{"formula": "monoclinic Na2H(OH)", "sg": "Cm", "xc": "r2SCAN", "magnetic moment per atom [μ_B/atom]": 0.00}
{"formula": "HgAuF5", "sg": "P-1", "xc": "optB86b-vdW", "magnetic moment per atom [μ_B/atom]": 0.00}
{"formula": "hexagonal RaPd3Ga2", "sg": "P6/mmm", "xc": "r2SCAN", "magnetic moment per atom [μ_B/atom]": 0.00}
{"formula": "tetragonal Tc2Be", "sg": "I4/mmm", "xc": "r2SCAN", "magnetic moment per atom [μ_B/atom]": 0.00}
{"formula": "trigonal Mg2Zr2Se3S2", "sg": "P-3m1", "xc": "PBE", "magnetic moment per atom [μ_B/atom]": 0.00}
{"formula": "cubic CsPbBO3", "sg": "P213", "xc": "HSE06", "magnetic moment per atom [μ_B/atom]": 0.00}
{"formula": "tetragonal NaGaSe2", "sg": "I4/mcm", "xc": "HSE06+D3", "magnetic moment per atom [μ_B/atom]": 0.00}
{"formula": "HgNb2O6", "sg": "C2/m", "xc": "r2SCAN", "magnetic moment per atom [μ_B/atom]": 0.00}
{"formula": "α-LiAlO2", "sg": "R-3m", "xc": "HSE06", "magnetic moment per atom [μ_B/atom]": 0.00}
{"formula": "tetragonal KLaSn", "sg": "P4/nmm", "xc": "r2SCAN", "magnetic moment per atom [μ_B/atom]": 0.00}
{"formula": "cubic Cs2SiH6", "sg": "Fm-3m", "xc": "r2SCAN+rVV10", "magnetic moment per atom [μ_B/atom]": 0.00}
{"formula": "tetragonal PdPtBe", "sg": "P4/mmm", "xc": "r2SCAN", "magnetic moment per atom [μ_B/atom]": 0.00}
{"formula": "orthorhombic CsBi3O4I2", "sg": "Amm2", "xc": "HSE06", "magnetic moment per atom [μ_B/atom]": 0.00}
{"formula": "triclinic RbSO4F", "sg": "P-1", "xc": "r2SCAN+rVV10", "magnetic moment per atom [μ_B/atom]": 0.00}
{"formula": "trigonal ZrTiGeO6", "sg": "P312", "xc": "r2SCAN", "magnetic moment per atom [μ_B/atom]": 0.00}
{"formula": "SrZnGeO4", "sg": "I-4", "xc": "r2SCAN", "magnetic moment per atom [μ_B/atom]": 0.00}